First-principles data

Task: estimate the r2SCAN result for hexagonal ruthenium in P6_3/mmc (isotropic in-plane tensile strain, (11-20) orientation, out-of-plane lattice spacing optimized) (remark: past the first instability in r2SCAN).
Answer: length of the most stretched Ru–Ru bond at 8% biaxial strain 2.837 Å, length of the most stretched Ru–Ru bond at 10% biaxial strain 2.888 Å, length of the most stretched Ru–Ru bond at 12% biaxial strain 2.938 Å, length of the most stretched Ru–Ru bond at 14% biaxial strain 2.982 Å, length of the most stretched Ru–Ru bond at 15% biaxial strain 3.006 Å and length of the most stretched Ru–Ru bond at 16% biaxial strain 2.913 Å